Simulation summary

formula & symmetry & system & theory & remark & formation enthalpy [eV] \\
\hline
Y$_8$Ge$_5$Sn & I$\bar{4}$ & neutral tin antisite on the germanium site (site 1 of 2), 28-atom cell, from the pure elements & GGA-PBEsol & - & 0.4 \\
Ba2 Mo1 O6 Ti1 & Fm$\bar{3}$m, cubic & neutral molybdenum vacancy (VMo), 40-atom cell, chemical potentials of the pure elements & GGA-PBEsol & doubtful & 3.8 \\
ZrTiMoIr & F$\bar{4}$3m & neutral molybdenum antisite on the iridium site, 32-atom cell, from the pure elements & r²SCAN & - & 2.5 \\
Mg$_8$Bi & I4/mmm & neutral missing magnesium atom (next to 2 Bi and 10 Mg), 72-atom cell, Mg-rich & PET-OMat-S (machine-learned potential) & - & 0.5 \\